r²SCAN run on Ti2AlN [P63/mmc], (10-10) surface, 10.3 Å film finished: electronic density of states near the Fermi level (within about 0.2 eV) = 0.703 states/eV per atom
r2SCAN+SOC run on Sc3SeS2(001) slab [#71], 5.6 Å thick film finished: electronic density of states near the Fermi level (within about 0.2 eV) = 0.856 states/eV per atom
TM run on YRh2B2C [I4/mmm] finished: electronic density of states near the Fermi level (within about 0.2 eV) = 0.342 states/eV per atom
r²SCAN run on KFeAs [#129] finished: electronic density of states near the Fermi level (within about 0.2 eV) = 0.595 states/eV per atom, electron spin polarization in an energy window around E_F = -6.11 %, largest on-site spin moment = 2.062 Bohr magnetons
TM run on Ta3W2Mo2 [#2] finished: electronic density of states near the Fermi level (within about 0.2 eV) = 0.611 states/eV per atom
HSE12s run on Ti2Ni2Ga [P4/mbm], (101) surface, 9.6 Å film finished: electronic density of states near the Fermi level (within about 0.2 eV) = 0.464 states/eV per atom
r²SCAN run on Y4PdAg2Ga [#166] finished: electronic density of states near the Fermi level (within about 0.2 eV) = 0.642 states/eV per atom
HSE06 run on gadolinium diboride (GdB2), (11-20) slab, thickness ≈ 8 Å finished: electronic density of states near the Fermi level (within about 0.2 eV) = 0.270 states/eV per atom, electron spin polarization in an energy window around E_F = -12.91 %, largest on-site spin moment = 7.127 Bohr magnetons